PtP2O7 (P-1, no. 2); r2SCAN; vibrational frequency with the highest IR intensity: 1001 cm^-1; infrared intensity I_IR of the strongest IR-active phonon: 2869 km/mol; IR intensity summed over all modes: 10713 km/mol; highest polar LO phonon frequency: 1197 cm^-1